Computed values

## Na3H2F [Immm]
HSE06 results
transverse speed of sound in a polycrystal: 3.556 km/s
elastic Debye temperature: 492.7 K

## AgCu2PS4 [Pmn21], +1.6% uniaxial strain along [010]
evGW@r2SCAN results
calculated smallest direct gap: 2.280 eV

## SrHfIrAl [F-43m]
BLYP results
remark: doubtful: it includes the strain energy of another functional's geometry
energy of formation: -0.2 eV/atom

## Pt2IrSi3 [P4/mmm]
LDA (VWN) results
density of states within about 0.2 eV of the Fermi level: 0.444 states/eV per atom

## GeSiO4 [Cmmm]
r2SCAN results
lattice constant a: 6.045 Å
lattice constant b: 6.111 Å
lattice constant c: 2.770 Å
density: 5.345 g/cm³
mean distance to the nearest neighbour: 1.803 Å
mean distance from Ge to its 6 nearest neighbours: 1.873 Å

## InTlSeBr6 [I-4]
r2SCAN+rVV10 results
remark: doubtful: it includes the strain energy of another functional's geometry
energy of mixing from Tl2SeBr6 and In2SeBr6 in the I4/m structure: 0.041 meV/atom

## Rh2Y2Sb [Immm]
PET-OMat-S (machine-learned potential) results
lowest optical phonon at the zone centre (negative if imaginary): 75.62 cm⁻¹

## Cs2ZnTiTe4 [I-42m]
HSE06 results
calculated band gap: 2.2 eV

## Mg3Sr2O5 [Immm], ε_[001] = +1.6%, uniaxial
rigid-ion Morse (force field) results
remark: without LO-TO splitting
top optical phonon: 618 cm-1

## SnCuPdSc [F-43m]
BLYP results
elastic constant C44: 40.57 GPa
Poisson's ratio (Hill average): 0.413

## GaW2C [P63/mmc], at 3 GPa
HSE12 results
calculated band gap: 0.0 eV

## RbKCdTe2 [I-4m2]
r2SCAN+D4 results
mean electron mass: 0.17 m_e